When Mn on Al's site in NiAl (space group Pm-3m) (rich limits set by the pure elements or spontaneous vacancies, ignoring other compounds) is calculated with r²SCAN (remark: not checked against measurements), the solution energy of Mn under Ni-rich conditions, relative to bulk Mn is -0.55 eV and the solution energy of Mn under Al-rich conditions, relative to bulk Mn is 0.51 eV.
We ran B2GP-PLYP-D3(BJ)//ωB97X-D3(BJ) on the gas-phase dissociative ionization e⁻ + SeH(NHMe) → SeH⁺ + NHMe + 2 e⁻ (remark: not checked against measurements) and found that its thermochemical threshold at 0 K is 11.87 eV.